1. AgInS₂(110) [I4̄2d] covered by Pt(100) [Fm3̄m]: r2SCAN+rVV10 with HSE06 band edges (remark: this method failed a lab check: a barrier's change between two metals on one substrate) Schottky barrier Φn 0.229 eV, Schottky barrier Φp 1.22 eV
2. SrAl2S4 in Cccm: r2SCAN+rVV10 bulk modulus K 43 GPa
3. I4/m XeIF7(001) on Ia-3 Lu2O3(100): r2SCAN+rVV10 with HSE06 band edges valence-band offset (XeIF₇ minus Lu₂O₃) -1.87 eV, conduction-band offset (XeIF₇ minus Lu₂O₃) -2.90 eV
4. 2D heterostructure HfNI/InSe: r2SCAN+rVV10 with HSE06 band edges conduction-band offset (HfNI minus InSe) 0.179 eV
5. SnO₂(100) [P4₂/mnm]/Sr₂TiO₄(001) [I4/mmm] interface: r2SCAN+rVV10 with HSE06 band edges valence-band offset (SnO₂ minus Sr₂TiO₄) -2.01 eV, conduction-band offset (SnO₂ minus Sr₂TiO₄) -2.69 eV
6. BaO(100) [Fm3̄m] covered by ScAs(100) [Fm3̄m], lattice match 2: r2SCAN+rVV10 with HSE06 band edges (remark: this method failed a lab check: a barrier's change between two metals on one substrate) Schottky barrier Φn 1.38 eV, Schottky barrier Φp 1.85 eV
7. 2D heterostructure PtSeTe/WSSe: r2SCAN+rVV10 interfacial binding energy (Eb) 15.8 meV/Å², van der Waals gap 3.73 angstrom, interface dipole -0.00300 eV
8. F-43m SiGe(110) on P63/mmc MoS2(0001): r2SCAN+rVV10 with HSE06 band edges valence-band offset (SiGe minus MoS₂) 0.420 eV, conduction-band offset (SiGe minus MoS₂) -0.0179 eV
9. Ta(110) [Im3̄m]/Bi₁₂SiO₂₀(110) [I23] junction: r2SCAN+rVV10 (remark: this method failed a lab check: work of separation) work of interfacial separation 3.62 J m-2
10. ZnS(110) [F4̄3m]/Ba₂TiO₄(101̄) [P2₁/c] junction: r2SCAN+rVV10 work of interfacial separation 0.832 J m-2, minimum interfacial distance 1.93 angstrom, interface dipole 1.55 eV
11. BaCu₂O₂(001) [I4₁/amd]/BaSnO₃(100) [Pm3̄m] interface: r2SCAN+rVV10 with HSE06 band edges valence-band offset (BaCu₂O₂ minus BaSnO₃) 1.70 eV, conduction-band offset (BaCu₂O₂ minus BaSnO₃) 1.70 eV
12. ZrS₃(001) [P2₁/m]/CuAlS₂(110) [I4̄2d] interface, lattice match 2: r2SCAN+rVV10 with HSE06 band edges valence-band offset (ZrS₃ minus CuAlS₂) -0.908 eV, conduction-band offset (ZrS₃ minus CuAlS₂) -2.08 eV
13. Pb(111) on YF3(010) (β-YF3 structure): r2SCAN+rVV10 with HSE06 band edges Schottky barrier Φn 3.41 eV
14. Ge₁₋ₓSnₓ (x = 0.03125)/GaAs heterostructure grown on GaAs(110): HSE06+SOC valence-band offset (Ge₀.₉₆₈₇₅Sn₀.₀₃₁₂₅ minus GaAs) 0.652 eV, calculated Eg(Ge₀.₉₆₈₇₅Sn₀.₀₃₁₂₅) 0.579 eV, calculated Eg(GaAs) 1.30 eV
15. La₂O₃(0001) [P3̄m1]/CsICl₂(101̄1) [R3̄m] interface: r2SCAN+rVV10 with HSE06 band edges valence-band offset (La₂O₃ minus CsICl₂) 0.146 eV, conduction-band offset (La₂O₃ minus CsICl₂) 2.21 eV
16. R-3m TlErS2(0001) on Fd-3m Ge(100): r2SCAN+rVV10 with HSE06 band edges (remark: 4f levels left out) valence-band offset (TlErS₂ minus Ge) -0.435 eV, conduction-band offset (TlErS₂ minus Ge) 0.706 eV
17. Rh(001)/LaAlO₃(101̄4): r2SCAN+rVV10 (remark: this method failed a lab check: a work of adhesion's change between two substrates) work of separation (WoS) 1.73 J m-2, work of adhesion (capped at twice the metal surface energy) 1.73 J m-2, equilibrium wetting angle θeq 116 deg
18. interface between Ba and SiGe(001): r2SCAN with HSE06 band edges Schottky barrier Φn 0.507 eV, Schottky barrier Φp 0.528 eV
19. KAgO(101) [I4/mmm]/MoS₂(0001) [P6₃/mmc] junction: r2SCAN+rVV10 work of interfacial separation 0.259 J m-2, minimum interfacial distance 3.00 angstrom, interface dipole -1.63 eV
20. BaF₂(110) [Fm3̄m]/SnTe(110) [Fm3̄m] interface, lattice match 2: r2SCAN+rVV10 with HSE06 band edges valence-band offset (BaF₂ minus SnTe) -5.27 eV, conduction-band offset (BaF₂ minus SnTe) 3.31 eV
21. Im-3m Na(110) on P63/mmc Ti(0001), fit 3: r2SCAN+rVV10 work of interfacial separation 1.41 J m-2, minimum interfacial distance 3.05 angstrom, contact potential difference V_CPD -1.71 eV
22. SnS(100) [Pnma]/InS(100) [Pnnm] interface, lattice match 3: r2SCAN+rVV10 with HSE06 band edges valence-band offset (SnS minus InS) 1.92 eV, conduction-band offset (SnS minus InS) 1.26 eV
23. Fmmm Rb2P3(001) on P41212 TeO2(101): r2SCAN+rVV10 work of interfacial separation 0.391 J m-2, minimum interfacial distance 2.69 angstrom, interface dipole -2.01 eV
24. Pm-3m HoHg(110) on Pn-3m Cu2O(110): r2SCAN+rVV10 with HSE06 band edges (remark: this method failed a lab check: a barrier's change between two metals on one substrate; 4f levels left out) Schottky barrier Φn 0.700 eV, Schottky barrier Φp 1.25 eV